Calculated properties

When thermal-mode ALD Ru on Ru(10-11) (precursor: Ru(Me-amd)2(CO)2, co-reactant: NH3) (doses: 10 Pa for 2 s then 100 Pa for 10 s, with 5 s purges, Me-amd: N,N'-dimethylacetamidinate) is calculated with a mean-field microkinetic model on r2SCAN+rVV10//rev-vdW-DF2 (worse than guessing on published processes) (remark: this model missed its lab check; the precursor already loosens a ligand as it lands; the model has no sink for the precursor's carbon, so any that stays limits growth; self-limited growth, with solid C favoured), the net Ru growth per cycle (300 °C) is 0.59 atoms/nm².